First-principles data

According to PBE, Sr₂Ni₂Si₃ (space group Cmcm) has a magnetic moment of 0.0 μB per atom.
According to SevenNet-0+D3(BJ) (machine-learned potential), MgZn₂O₃ (space group P2₁/m) has an energy relative to the P2/m order of 1.092 meV/atom.
At the PBEsol level, a sheet of MoSeTe shows a work function of 4.6 eV.
At the PBEsol level, Ti₄AlSi₃ (space group Pm) ((010)-plane biaxial strain: -0.8%) shows a density of states within about 0.2 eV of the Fermi level of 0.518 states/eV per atom, an energy relative to the unstrained cell of 1.669 meV/atom and a mean in-plane stress, positive in tension of -2.065 GPa.
At the r2SCAN level, an ultrathin sheet of ordered GaTe₀.₅Se₀.₅ (ε = +4.5% along the shortest lattice translation, zero transverse strain) shows an energy relative to the unstrained cell of 13.15 meV/atom and a uniaxial stress, positive in tension of 2.798 N/m.
At the PET-OMat-S+D3(BJ) (machine-learned potential) level, SnPtS4 (space group P3m1) shows an elastic constant C44 of 12.73 GPa and a Poisson's ratio (Hill average) of 0.251.
According to SevenNet-l3i5 (machine-learned potential), PdCo₂Si₃ (space group P4mm) (remark: doubtful: it relaxed to a cell whose proportions differ from the given one's by over 8%; without LO-TO splitting) has a highest zone-center phonon of 439 cm⁻¹.
According to PBE, Ag₂Hg (space group P6/mmm) has a lattice constant a of 4.843 Å, a lattice constant c of 2.902 Å, a density of 11.73 g/cm³, a mean distance to the nearest neighbour of 2.831 Å and a shortest distance from Hg to another atom of 2.902 Å.
According to MACE-MPA-0 (machine-learned potential), Ti₃VO₈ (space group Cmmm) ((100)-plane biaxial strain: +2.4%) has an energy relative to the unstrained cell of 18.75 meV/atom and a mean in-plane stress, positive in tension of 11.23 GPa.
At the PBEsol level, Na3Li3P2 (space group Pmmm) shows a formation energy of -0.3 eV per atom.
At the PBE level, LaCeCu₂Sn₂ (space group P3̄m1) ((112̄0)-plane biaxial strain: -1.5%) shows a largest spin moment on one atom of 0.617 μB, an energy relative to the unstrained cell of 4.155 meV/atom and a mean in-plane stress, positive in tension of -1.928 GPa.
At the PBE level, YSc₆GaN₈ (space group Pmm2) shows a density of 4.766 g/cm³, a mean distance to the nearest neighbour of 2.240 Å, a lattice constant a of 3.210 Å, a lattice constant b of 4.579 Å, a lattice constant c of 12.81 Å and a mean distance from the Ga site to its 6 nearest neighbours of 2.239 Å.
At the r2SCAN level, Ti₂NbN₃ (space group Immm) ((001)-plane biaxial strain: +0.75%) shows a longest distance from Nb to its first shell of neighbours of 2.202 Å and a strain normal to the (001) plane of -0.557 %.
At the PBE level, KNaCo₄Se₄ (space group C2/m) shows a formation energy of -0.4 eV per atom.
According to r2SCAN, Y₂CdP₂Br₂ (space group R3m) ((0001)-plane biaxial strain: +0.75%) has a strain normal to the (0001) plane of -0.637 %.
According to PBEsol, ZrSiC₂ (space group R3m) (ε = +2.25% along [0001], all other strain components zero) has a calculated smallest direct gap of 0.922 eV.